CaAg2TeS4 (Imma) by r2SCAN => electrons per atom (filled shells, Ag 4d) 9.8, band centre from the Fermi level (filled shells, Ag 4d) -3.35 eV, electrons per atom (filled shells, Te 5s) 1.9, band centre from the Fermi level (filled shells, Te 5s) -11.88 eV, electrons per atom (filled shells, Te 5p) 3.1, electrons per atom (filled shells, S 3p) 4.9
Au<sub>3</sub>Al intermetallic (Immm) by r2SCAN => volume 16.9 Å³ per atom
alpha-Nd<sub>2</sub>S<sub>3</sub> by r2SCAN => mean Bader charge (Nd) 1.96 e, mean Bader charge (S) -1.30 e
BiCrO3 (R3c) by r2SCAN+U => hole mass (in the ab plane) 2.0 m_e, hole mass (along c) 3.5 m_e
VSe<sub>2</sub>Br<sub>2</sub> (P-1) by r2SCAN+rVV10 => electron effective mass 6.00 electron masses
NpO(SO4) (C2/c) by HSE06 => calculated band gap 2.90 eV
Zn<sub>2</sub>VO(PO<sub>4</sub>)<sub>2</sub> (I4cm) by r2SCAN+U => field gradient Vzz (Zn) -2.13 ×10²¹ V/m², field gradient's asymmetry (Zn) 0.40, quadrupole coupling size (Zn) 6.28 MHz, highest NQR line (Zn) 1.83 MHz, field gradient Vzz (V) 6.78 ×10²¹ V/m², field gradient's asymmetry (V) 0.00
Li<sub>4</sub>Tb<sub>3</sub>ErS<sub>8</sub> (lithium terbium erbium sulfide) (R-3m) by r2SCAN shifted to the HSE06 gap => refractive index at 589 nm (across c) 2.49, refractive index at 589 nm (along c) 2.37